Calculated properties

monoclinic Mg4ZnCdS6 (magnesium zinc cadmium sulfide) [C2/m, #12]
functional: vdW-DF2
formation energy: -1.30 eV per atom